We ran LDA on r2SCAN+rVV10 geometries on an unsupported 2-cation-layer slab model of the brookite TiO$_2$ (010) surface (Miller indices referred to a 9.2 × 5.4 × 5.1 Å cell, clean surface) (remark: not checked against measurements; the film left that phase as it relaxed, and what it became depends on the search; these methods wrongly put other TiO2 phases below rutile) and found that its energy relative to the bulk rutile (P42/mnm) phase is 692.7 meV per cation.